DFT results

compound, symmetry, system, functional, remark, result
Na2NiCoO4, "P-1, #2", -, DFT-r2SCAN, -, enthalpy of formation -1.5 eV per atom
KBaPdAs, "Pnma, #62", -, DFT-r2SCAN, -, cell volume per atom 28 Å^3/atom
Ba4Mg3(CO3)6(C2O4), "P-1, #2", -, PBE0, -, magnetic moment 0.0 μ_B/atom
MnRuCl6, "R-3, #148", -, r2SCAN+U, -, maximum local moment m_max 4.44 μ_B; magnetization 0.00 T; ferromagnetic stabilization energy relative to the lowest competing magnetic order -4 meV per magnetic atom
MnRhH2, P4/mmm, -, DFT-r2SCAN, -, enthalpy of formation -0.2 eV per atom
NaAu3Tl2As2, R3m, no spin, r2SCAN+rVV10, -, crystallographic density D_x 10.15 g/cm³; E_coh 3.09 eV per atom
LaIrSe3, "Pnma, #62", -, r2SCAN+rVV10, -, crystallographic density D_x 8.54 g/cm³; E_hull (compound itself excluded from the hull) 19 meV per atom; E_coh 5.33 eV per atom
KLi3S2, "P4/nmm, #129", "gap: HSE06, wavelength: 589, thickness: 500", "r2SCAN+rVV10 with independent particles and HSE06's gap, at long wavelengths", -, index of refraction n(λ → ∞) at the independent-particle level 1.91; long-wavelength birefringence in the independent-particle approximation 0.013
TiPtAl, P63/mmc, -, DFT-r2SCAN, -, crystallographic density D_x 9.75 g/cm³; E_hull (compound itself excluded from the hull) 9 meV per atom; E_coh 5.64 eV per atom; DOS at the Fermi level 0.48 per eV per atom
Na2CuTaSe4, "P-42m, #111", -, DD-r2SCANH with spin-orbit coupling, -, calculated E_gap 4.2 eV
YPd3B(211), "Pm-3m, #221", -, DFT-r2SCAN, -, surface energy 1.4 J/m2
Ba2LuRuO6, "Fm-3m, #225", -, DFT-PBE, -, magnetic moment 0.0 μ_B/atom
CuNiWS4, "P-42c, #112", -, DFT-r2SCAN, -, enthalpy of formation -0.5 eV per atom
Y6Fe13Sb, "I4/mcm, #140", -, DFT-r2SCAN, the magnetic order is undecided, magnetic moment 0.0 μ_B/atom
Li2YBiI6, "P21/m, #11", -, r2SCAN+D4, -, enthalpy of formation -1.2 eV per atom
LuCo5Pt4, "I4/mmm, #139", -, DFT-r2SCAN, the magnetic order is undecided, maximum local moment m_max 2.12 μ_B; magnetization 0.88 T; abs((N_↑ − N_↓)/(N_↑ + N_↓)) at E_F 61 %; ferromagnetic stabilization energy relative to the lowest competing magnetic order 1.1 meV per magnetic atom
GdNb2BeB5, "P63/mmc, #194", -, DFT-r2SCAN, -, cell volume per atom 10 Å^3/atom
Ca2Ru3B5, "C2, #5", -, DFT-PBE, -, crystallographic density D_x 5.21 g/cm³; E_hull (compound itself excluded from the hull) -99 meV per atom; E_coh 5.93 eV per atom; DOS at the Fermi level 0.26 per eV per atom
Mn2SbN3, "Cmc21, #36", -, r2SCAN+rVV10, -, enthalpy of formation -0.1 eV per atom
Ba4Cu3ReO12, R-3m, -, DFT-PBEsol, -, crystallographic density D_x 7.10 g/cm³
Cs2FeCl4, "Pnma, #62", -, r2SCAN+rVV10, the magnetic order is undecided, magnetic moment 0.0 μ_B/atom
AgPbF6, "P42/m, #84", -, DFT-r2SCAN, -, enthalpy of formation -1.8 eV per atom
Cs3CrF5, "P4/mmm, #123", -, r2SCAN+U, -, cell volume per atom 26 Å^3/atom
CuNbN2, R-3m, -, DFT-r2SCAN, -, enthalpy of formation -0.6 eV per atom